Calculated properties

## rubidium tetrachlorochromate(II) (Rb2CrCl4) (I4/mmm), (001) face, 7.9 Å thick film
PBEsol results
density of states within about 0.2 eV of the Fermi level: 0.117 states/eV per atom
spin polarisation near the Fermi level: 100 %
largest spin moment on one atom: 3.523 μB

## Ni2AlP (P21/c), (010) face, 8.2 Å thick film
rev-vdW-DF2 results
remark: doubtful: it includes the strain energy of another functional's geometry
surface energy: 1.7 J/m2

## In4AlP4As (Imm2), Zn substituting for In (site 3 of 4), 1 in 12
HSE06 results
calculated widest gap near the Fermi level: 1.466 eV
calculated gap between filled and empty levels: 0.000 eV

## InAg3Ga4S8 (P4/m)
HSE06 results
remark: doubtful: it includes the strain energy of another functional's geometry
energy of formation: -0.5 eV/atom